DFT results

a free-standing (001) film of 6 cation layers cut from monoclinic (P21/c) HfO2, 2×1 cell, bare, doped with 1 Ti for Hf per 53 Å² cell, dopants in the outermost cation layer by r2SCAN+rVV10 (remark: this method missed its lab check; includes a lasting rearrangement of the host) -> Ti segregation energy relative to the film centre (negative if favourable) -0.856 eV per Ti